[optB86b-vdW] bilayer of GaSe-type GaInS2 (S-Ga-In-S from the bottom) on HfSe2 midway between AbC AbbA and AbC BccB stacking, sites lettered from the bottom, anions in capitals, strained to a common lattice (remark: not checked against measurements; sensitive to the choice of valence shells): energy relative to AbC AbbA stacking = 25.78 meV per unit cell, vdW gap d_vdW (atomic plane to atomic plane) = 3.198 Å
[optB86b-vdW] bilayer of GaSe-type GaInS2 (S-In-Ga-S from the bottom) on SnS2 in AbC BccB stacking, sites lettered from the bottom, anions in capitals, strained to a common lattice (remark: not checked against measurements): energy relative to AbC AbbA stacking = 1.22 meV per unit cell, vdW gap d_vdW (atomic plane to atomic plane) = 3.007 Å, dipole potential step (upper vacuum relative to lower vacuum) = 401.8 mV, interlayer shear phonon frequency with the layers treated as rigid = 16.6 1/cm, rigid-layer breathing mode frequency = 31.1 1/cm